Simulation summary

crystal & symmetry & functional & formation enthalpy [eV per atom] & lab value \\
\hline
Sr2Si2I & No. 194 & r²SCAN+rVV10 & -0.91 & - \\
NaW2O6 & No. 225 & r2SCAN & -2.33 & - \\
K2BaSnTe4 & No. 121 & r²SCAN+rVV10 & -1.16 & - \\
CdSbS2Br & No. 12 & r²SCAN+D4 & -0.65 & - \\
HfNiP & No. 187 & r2SCAN & -1.16 & - \\
selenium dioxide (SeO2) & No. 26 & r²SCAN+rVV10 & -0.70 & SeO2 (P42/mbc): formation enthalpy = -230 kJ/mol (298 K) \\
RbLuF4 & No. 127 & r2SCAN & -3.86 & - \\
NbCO4 & No. 35 & r²SCAN+D4 & -2.15 & - \\
calcium tellurate (CaTeO4) & No. 60 & r2SCAN & -1.96 & - \\
BaTaNbO6 & No. 26 & r2SCAN & -3.20 & - \\
SrLa2O4 & Pnma & r2SCAN & -3.44 & - \\
kesterite-type copper magnesium tin sulfide & - & r2SCAN & -0.74 & - \\